At the ωB97X-D3(BJ) level, an intermediate of the gas-phase ligand exchange RuHCl(CO)3 + BH3 → RuH2(CO)3 + BH2Cl (singlet, with both the old and the new bonds) shows an entropy change from the isolated reactants at 298 K and 1 bar of -159.8 J/(mol K), a r_Ru–B (extra reactant–reactant bond) of 2.46 Å, a Mayer bond index of the additional Ru–B bond joining the two reactants of 0.22 and a Hirshfeld charge of the first reactant fragment of 0.23 e.
At the r2SCAN+rVV10 level, (Zn, Mo) co-doped layered hexagonal GaN with 25% Zn and 8.33% Mo on the cation sites, layers held flat (0 GPa, Ga₃₂Zn₁₂Mo₄N₄₈ quasirandom supercell, single configuration) shows a volume per cation of 22.78 Å^3 and a c/a ratio of 1.417.
According to LAK on r2SCAN geometries, an In atom (bonded to 6 O; 3.98 Å from the defect) at an O vacancy holding one H (charge +1; as H on metal; the missing O was bonded to 1 In, 1 Ga and 2 Zn; nearest metals Ga at 1.9 Å, Zn at 2.3 Å, In at 2.5 Å, Zn at 2.6 Å and Ga at 3.2 Å) in amorphous InGaZnO_x (In/Ga/Zn molar ratio 3/2/1) (remark: such values missed their lab check, which had only other elements; a learned potential made the glass; includes a lasting rearrangement of the glass; the sign means little, as η is near 1) has an indium-115 quadrupolar coupling C_Q of 167 MHz.
According to LAK on r2SCAN geometries, an In atom (bonded to 6 O at 2.10 to 2.30 Å) in indium gallium oxide (amorphous, 2 In per 1 Ga) (defect-free, melt-quenched sample 5) (remark: such values missed their lab check, which had only other elements; a learned potential made the glass) has an indium-115 quadrupolar coupling C_Q of -147 MHz.
At the HISS level, a N₂ molecule at an interstitial site in amorphous InGaZnO with an In:Ga:Zn ratio of 3:1:1 (remark: a learned potential made the glass; not checked against measurements; a lower hop is often missed; one hop doesn't show how mobile it is) shows a standard deviation of the lowest single-hop N₂ migration barrier over void-adjacent sites in charge state 0 of 0.81 eV.
At the DFT (LDA) level, Be-doped polar orthorhombic ZrO₂ (Pca2₁) with Be on 3.12% of cation sites and charge-compensating vacancies on 1.56% of O sites (polar-phase (111) in-plane lattice, ε∥ = 0%, this phase in its lowest-energy epitaxial orientation, single quasirandom Zr₃₁BeO₆₃ supercell) (remark: not checked against measurements) shows a total energy difference with respect to the Pca2_1 ferroelectric film of -0.1 meV per formula unit.
At the r2SCAN ΔSCF on HSE06 geometries level, an O atom (bonded to 3 Al at 1.78 to 1.89 Å; 3.0 Å from the defect's centre; 3.1 Å into the amorphous Al2O3 from the interface) at an O vacancy with added 2 H (charge 0; 1.3 Å into the amorphous Al2O3 from the interface) in a stack of a-Al₂O₃/a-SiO₂ stack (remark: atoms' shifts narrowly missed their lab check; one small model of the interface) shows an O 1s CLS vs. the same atom with the defect absent of 0.02 eV.
At the r2SCAN ΔSCF on r2SCAN+rVV10 geometries level, an N atom (in C8H24N4Ta; bonded to 2 C and Ta; N-C 1.45 to 1.46 Å, N-Ta 1.96 Å; one of 2 alike) of the adsorbed product of the step Ta(NMe2)5 → Ta(NMe2)4* + NMe2* on clean Ge(100)-p(2×2) with buckled dimers (surface coverage 0.78 nm⁻²) (remark: its lab check passed, but had no case like this; the product may have lower forms) shows an EB(N 1s) (adsorbate-free surface E_vac = 0, calibrated to one experimental line) of 403.40 eV.
At the rev-vdW-DF2 level, the band of the O-H stretch of OH bonded to two Al (one mode per cell) at the reacting site after the step O-SiMe3* + TiCl4 → O-TiCl3* + SiMe3Cl (earlier: SiMe3(NMe2) binds at O-H and loses NMe2 as HNMe2) on hydroxylated α-Al₂O₃(0001) with a bridging OH density of 15.3 nm⁻² (computational cell 1.4 nm² in area) (remark: not checked against measurements; the product may have lower forms) shows an IR intensity per cell with the field normal to the surface of 13 km/mol.
According to ωB97M-V/SMD//B3LYP-D4, the acid hydrolysis of the Si–Si bond in the silicon cluster model SiH₂F-SiH₃ by H₃O⁺ in aqueous solution (3 additional explicit H₂O, etchant at 1 mol L⁻¹, associative reaction path) (remark: this method missed its lab check; probably too high, as the hydronium must stay beside the bond) has a ΔG‡ at 25 °C (maximum rise in G from the reactants or any prior minimum) of 154.5 kJ mol⁻¹, a log10 of the Eyring rate constant per bond (s⁻¹) at 25 °C and 1 M etchant of -14.3 and a log_10 of the per-bond second-order Eyring rate constant (M⁻¹ s⁻¹) at 25 °C in the dilute limit of -14.3.
According to r2SCAN molecular dynamics, a recoiling In atom in InP (space group F-43m) (bonded to 4 P, 144-atom cell at 0 K, kicked along [-1 -0.72 0.65], 11° from pointing at a bonded neighbour, on a line that passes 0.5 Å from the P atom 2.5 Å ahead) has a peak kinetic energy of the most energetic secondary recoil for a primary recoil of 6.91 eV of 2.9 eV, a peak kinetic energy of the most energetic secondary recoil for a primary recoil of 8.29 eV of 3.6 eV, a peak kinetic energy of the most energetic secondary recoil for a primary recoil of 9.95 eV of 4.4 eV, a peak kinetic energy of the most energetic secondary recoil for a primary recoil of 11.9 eV of 5.4 eV, a peak kinetic energy of the most energetic secondary recoil for a primary recoil of 14.3 eV of 6.7 eV and a peak kinetic energy of the most energetic secondary recoil for a primary recoil of 15.7 eV of 7.4 eV.
According to r2SCAN+rVV10, a freestanding (101)-oriented HfO₂ thin film 8 cation layers thick, cut from the ferroelectric orthorhombic Pca2_1 phase (c as the polar axis, 1 O removed from each side per 36 Å² cell, 2 Cl added for every O removed) (remark: not checked against measurements; it may have no barrier to the lower form; only metastable; the k-mesh can miss a band edge) has an electron affinity E_vac − EC (bulk EC, surface with positive bound polarization charge) of 2.89 eV and an electron affinity from the bulk CBM at the negative polar surface of 4.95 eV.
According to TASK, O_i near the Al₂O₃/Al₀.₂₅Ga₀.₇₅N(0001) interface (4.8 Å into the Al0.25Ga0.75N from interface 1, the Ga face, (0001), of Al0.25Ga0.75N against Al2O3, bonded to 2 Al + 2 Ga at charge +2, bonded to 3 Al at charge -2) (remark: one site in one model; includes a wider rearrangement of the stack; the defect moves or rebonds away from this site; the same calculation in HSE06 missed its lab check) has a defect transition level (+2/0) above EV of Al₀.₂₅Ga₀.₇₅N of 0.82 eV and a defect transition level (0/-2) above EV of Al₀.₂₅Ga₀.₇₅N of 2.59 eV.
At the PBEsol ΔSCF on r2SCAN+rVV10 geometries level, a surface Zr atom (bonded to 6 O, and to N of the adsorbate; 0.9 Å below the adsorbate-free surface's top heavy atom; one of 2 alike) beside intact adsorbed Sn(NMe2)4 on clean monoclinic ZrO₂(-111) surface (surface coverage 0.75 nm⁻²) (remark: its lab check passed, but had no case like this; its calibration, in a metal, may not carry over; less sure, as electrons probably drifted into a level that the hole pulls down; less sure for a transition metal in a compound) shows an EB(Zr 3d5/2) (adsorbate-free surface E_vac = 0, calibrated to one experimental line) of 186.13 eV.
At the HISS level, an O vacancy with added 2 H near the interface of amorphous La2O3 on amorphous HfO2 (0.5 Å into the amorphous HfO2 from interface 1) (remark: one site in one model; a metastable level in HSE06; the glass itself may hold the carrier; includes a wider rearrangement of the stack; its depth differs with its charge; the same calculation in HSE06 missed its lab check) shows a defect level (+2/+1) above EV of a-La₂O₃ of 4.72 eV.
At the harmonic transition-state theory on rev-vdW-DF2 level, the reaction AlH3(N(CH3)3)* → AlH3* + N(CH3)3* on Ru(0001) precovered with 3.1 Me-amd per nm² (1.59 nm² cell, Me-amd: N,N'-dimethylacetamidinate) (remark: this method missed its lab check on clean surfaces' barriers; the barrier may be too high, as the path starts above the reactants' lowest state; may be too fast, as any rise to the separated fragments isn't counted) shows a 200 °C forward rate constant, log10(k/s⁻¹) of 5.9, a 300 °C forward rate constant, log10(k/s⁻¹) of 7.2, a 400 °C forward rate constant, log10(k/s⁻¹) of 8.2 and a log10 of the reactive sticking coefficient at 300 °C, neglecting site blocking by the layer of 0.0.
According to PBEsol on r2SCAN geometries, vacancy-assisted Y migration in Re (space group P6₃/mmc) (substituting for Re, as a complex with a vacant Re site) (remark: not checked against measurements; may not be converged with the cell's size) has a solute–vacancy binding energy (positive = attractive) of 1.32 eV.
According to LAK on r2SCAN geometries, an O atom (bonded to 2 Ga and 1 Zn; 3.31 Å from the defect) at interstitial H (charge -1; as H on metal; nearest metals Ga at 1.6 Å, Zn at 1.9 Å, Ga at 3.0 Å, Ga at 3.2 Å and Ga at 3.2 Å) in gallium zinc oxide (amorphous, 5 Ga per 1 Zn) (remark: such values missed their lab check; a learned potential made the glass; usually not the lowest form at this charge) has a nuclear quadrupole coupling constant C_Q of ¹⁷O of 5.40 MHz.
According to LC-ωPBE-D3(BJ)/SMD//B3LYP-D4, the wet-etch step in which H₃PO₄ and H₃O⁺ in water jointly break the Si-N bond of the SiCN cluster model Si(CH₃)₂(NH₂)-NHSiH₃ (associative reaction path, 1 M etchant as a preformed complex, 3 added explicit waters) (remark: this method missed its lab check; the vibrations don't confirm a saddle; ωB97M-V's Si-N barriers are far below those from measured etch rates) has a ΔG‡ at 25 °C (maximum rise in G from the reactants or any prior minimum) of 20.6 kJ mol⁻¹ and a log10 of the Eyring rate constant per bond (s⁻¹) at 25 °C and 1 M preassociated etchant of 9.2.
According to DD-r2SCAN + one-dimensional multiphonon theory with HSE06 coupling, Ga on the As site in zinc-blende GaAs (space group F-43m) (μ_tot(q = -1) = 1 μB, μ_tot(q = -2) = 0 μB) (remark: such values missed their lab check badly, and real capture can be far faster) has a direct MPE electron capture cross section at 300 K (initial charge -1) of 3e-19 cm².
According to HSE06 (partly with r2SCAN force constants) + T-matrix and Boltzmann transport, a Cu atom occupying a C lattice site in beta-SiC (q = +2, 1 unpaired spin, defect density 1e20 cm⁻³, without phonon-carrier scattering) (remark: the same calculation in r2SCAN missed its lab check on dopants that give free carriers; leaves out scattering by the defect's spin or reorientation; may not be converged in the phonon mesh; rough, as its electronic state depends on the k-points) has a lattice thermal conductivity at 300 K with defect scattering from the mass difference only of 264 W/(m K).
According to r2SCAN+rVV10, the band of the skeletal bend at Mo bonded to five C and O (mixed with the skeletal bend at C bonded to Mo and O; 2 modes per cell) at the reacting site after the step Mo(CO)6 → Mo(CO)5* + CO on (101)-oriented alpha-cristobalite SiO₂ with 4.9 Q3 Si-OH surface sites per nm² (computational cell 1.6 nm² in area) (remark: not checked against measurements; the product may have lower forms) has an IR intensity per cell with the field normal to the surface of 35 km/mol.
According to CCSD(T)//ωB97X-D3(BJ), the bimolecular gas-phase exchange NiCl₂ + GeH₄ → NiHCl + GeH₃Cl (remark: not checked against measurements; a large T1 diagnostic) has a heat of reaction ΔH at 298 K of 85.2 kJ mol⁻¹.
According to r2SCAN+rVV10, Zn-substituted m-phase Hf₀.₅Zr₀.₅O₂ (P21/c) with a Zn cation fraction of 3.12% and a compensating O-vacancy fraction of 1.56% (polar-phase (111) in-plane lattice, ε∥ = +2%, this phase in its lowest-energy epitaxial orientation, single quasirandom Zr₁₆Hf₁₅ZnO₆₃ supercell) has an effective coordination of Zn atoms of 5.6, an average bond length lav of Zn of 2.124 Å, an effective coordination of Hf atoms of 6.7, an average bond length lav of Hf of 2.124 Å, an effective coordination of Zr atoms of 6.6 and an average bond length lav of Zr of 2.136 Å.